Calculated properties

formula; case; theory; result
gaseous SnH(CF3)⁻; doublet, anion of: hydrido(trifluoromethyl)tin; ωB97X-D3(BJ); "Sn-H distance 1.787 Å; Sn-C distance 2.293 Å; C-Sn-H angle 89 degrees"
gaseous SnH2(OMe)⁺; singlet, cation of: dihydrido(methoxo)tin; ωB97X-D3(BJ); "Sn-H distance (center to ligand) 1.678 Å; Sn-O distance 1.878 Å; H-Sn-H angle 132 degrees; smallest H-Sn-O angle 112 degrees; largest H-Sn-O angle 116 degrees"
gaseous SnH2; name: tin dihydride; ωB97X-D3(BJ); "Sn-H distance (center to ligand) 1.763 Å; H-Sn-H angle 91 degrees"
gaseous SnH2Br2⁻; doublet, anion of: dibromodihydridotin; ωB97X-D3(BJ); "Sn-H distance (center to ligand) 1.728 Å; Sn-Br distance (center to ligand) 2.703 Å; Br-Sn-Br angle 160 degrees; Br-Sn-H angle 96 degrees; H-Sn-H angle 106 degrees"
gaseous SnH2(NMe3)⁺; doublet, cation of: dihydrido(trimethylamine)tin; ωB97X-D3(BJ); "Sn-H distance (center to ligand) 1.709 Å; Sn-N distance 2.212 Å; H-Sn-H angle 117 degrees; H-Sn-N angle 99 degrees"
gaseous SnH(CF3); name: hydrido(trifluoromethyl)tin; ωB97X-D3(BJ); "Sn-H distance 1.758 Å; Sn-C distance 2.248 Å; C-Sn-H angle 89 degrees"
gaseous SnH3Me⁺; doublet, cation of: trihydrido(methyl)tin; ωB97X-D3(BJ); "Sn-H distance (center to ligand) 1.680 Å; Sn-C distance 2.517 Å; C-Sn-H angle 96 degrees; H-Sn-H angle 119 degrees"
gaseous SnHMe2; name: hydridodimethyltin; ωB97X-D3(BJ); "Sn-H distance (center to ligand) 1.725 Å; Sn-C distance (center to ligand) 2.151 Å; C-Sn-C angle 108 degrees; C-Sn-H angle 108 degrees"
gaseous SnH(vinyl)⁻; doublet, anion of: hydrido(vinyl)tin; ωB97X-D3(BJ); "Sn-H distance (center to ligand) 1.800 Å; Sn-C distance (center to ligand) 2.197 Å; C-Sn-H angle 93 degrees"